Calculated properties

| Formula | Space group | Functional | Average volume per atom [Å³/atom] |
|---|---|---|---|
| ZnBe4S5 | R3m, rhombohedral | HSE06 | 15.4 |